{"compound": "TiO2(110) (P42/mnm)/hexagonal CdS(11-20) interface", "method": "r²SCAN+rVV10", "interfacial work of separation [J/m2]": 0.277, "d_min (film–substrate) [Å]": 2.43, "interface dipole [eV]": -0.527}
{"compound": "orthorhombic SiSe2(110)/tetragonal MgAs4(101) interface", "method": "r²SCAN+rVV10", "interfacial work of separation [J/m2]": 0.270, "d_min (film–substrate) [Å]": 2.74, "interface dipole [eV]": -0.414}
{"compound": "SiO2(001) (P41212)/monoclinic ScTaO4(010) interface", "method": "r²SCAN+rVV10", "interfacial work of separation [J/m2]": 2.73, "d_min (film–substrate) [Å]": 1.67, "interface dipole [eV]": 2.18}
{"compound": "TiC(001) (rock salt structure) covered by W(110)", "method": "r²SCAN+rVV10", "interfacial work of separation [J/m2]": 4.04, "adhesion work (no more than twice the surface energy of the metal) [J/m2]": 4.04, "Young contact angle θY [deg]": 88.1, "separation between the metal and substrate slabs [Å]": 1.52}
{"compound": "cubic KCl(100)/hexagonal BeO(10-10) interface", "method": "r²SCAN+rVV10", "interfacial work of separation [J/m2]": 0.644, "d_min (film–substrate) [Å]": 2.46, "interface dipole [eV]": -1.21}
{"compound": "orthorhombic Cr3C2(001)/cubic ZnAl2O4(110) interface", "method": "r²SCAN+rVV10", "remark": "this method failed a lab check: work of separation", "interfacial work of separation [J/m2]": 1.91}
{"compound": "cubic BaSnO3(100)/tetragonal PrOBr(001) interface, fit 2", "method": "r²SCAN+rVV10", "interfacial work of separation [J/m2]": 0.306, "d_min (film–substrate) [Å]": 3.09, "interface dipole [eV]": 0.495}
{"compound": "cubic LaS(100)/tetragonal MgSiAs2(001) interface", "method": "r²SCAN+rVV10", "remark": "this method failed a lab check: work of separation", "interfacial work of separation [J/m2]": 1.31}